transition-state theory on r2SCAN+rVV10 predicts that the reaction O-H* + MoO2Cl2 → O-MoO2Cl* + HCl at a full inhibitor layer of aniline (bound by aniline + OH* → C6H6N* + H2O; 2.7 per nm²) on a-MoO3 with 4.1 OH/nm² (Mo native oxide model) (1.46 nm² slab cell, gas phase at 10 Pa) (remark: not checked against measurements; from a constrained structure, not a true saddle; one patch of a glass that a learned potential made; with estimated vibrations) has an activation energy of the reaction from the adsorbed state, from the local Arrhenius slope at 400 °C of 0.88 eV, a log10 of the prefactor of the reaction from the adsorbed state in s⁻¹ at 400 °C of 13.2, a log10 of the surface reaction rate constant relative to the adsorbed state, k in s⁻¹, T = 400 °C of 6.7, a log10 of the reverse rate constant in s⁻¹ at 400 °C of 8.9 and a log10 of the reaction probability at 400 °C of -5.4.

transition-state theory on optB88-vdW//r2SCAN+rVV10 predicts that the reaction O-H* + MoO2Cl2 → O-MoO2Cl* + HCl at a full inhibitor layer of benzotriazole (bound by benzotriazole + OH* → C6H4N3* + H2O; 3.6 per nm²) on amorphous Al2O3 with 7.2 OH per nm² (1.11 nm² cell, gas at 10 Pa) (remark: not checked against measurements; one patch of a glass that a learned potential made; the slab has a lower form; with estimated vibrations) has an activation energy of the reaction from the adsorbed state, from the local Arrhenius slope at 400 °C of 1.38 eV, a log10 of the surface reaction rate constant relative to the adsorbed state, k in s⁻¹, T = 400 °C of 1.0, a log10 of the reverse rate constant in s⁻¹ at 400 °C of 8.9, an Arrhenius activation energy of the gaseous product's desorption step, 400 °C of 0.53 eV, a log10 k_des (k_des in s⁻¹) for the gaseous product at 400 °C of 12.1 and a log10 of the reaction probability at 400 °C of -12.0.

transition-state theory on HSE06-D3(BJ)//r2SCAN+rVV10 gives the reaction O-H* + RuCpEt(CO)2 → O-RuEt(CO)2* + CpH (RuCpEt(CO)2 = dicarbonyl(cyclopentadienyl)(ethyl)ruthenium) on a-HfO2 with an OH site density of 6.7 sites/nm² (1.19 nm² slab cell, gas phase at 10 Pa) (remark: r2SCAN+rVV10 missed its lab check on sticking probabilities; a higher saddle may lie on the way; one patch of a glass that a learned potential made) an activation energy of the reaction from the adsorbed state, from the local Arrhenius slope at 250 °C of 1.52 eV, a log10 of the surface reaction rate constant relative to the adsorbed state, k in s⁻¹, T = 250 °C of -2.3, a log10 of the reverse rate constant in s⁻¹ at 250 °C of 7.3 and a log10 of the reaction probability at 250 °C of -9.5.

transition-state theory on optB88-vdW//r2SCAN+rVV10 gives the reaction O-H* + HfCl4 → O-HfCl3* + HCl at a full inhibitor layer of aniline (bound by aniline + OH* → C6H6N* + H2O; 3.6 per nm²), less one molecule per cell, on (0001) surface of wurtzite CoO bearing 5.7 bridging OH groups per square nanometre, representing cobalt native oxide (1.40 nm² slab cell, gas phase at 10 Pa) (remark: not checked against measurements; from a constrained structure, not a true saddle; the true top may be higher; this method nearly closes the oxide's gap; with estimated vibrations) an activation energy of the reaction from the adsorbed state, from the local Arrhenius slope at 250 °C of 0.90 eV, a log10 of the surface reaction rate constant relative to the adsorbed state, k in s⁻¹, T = 250 °C of 4.5 and a log10 of the reaction probability at 250 °C of 0.0.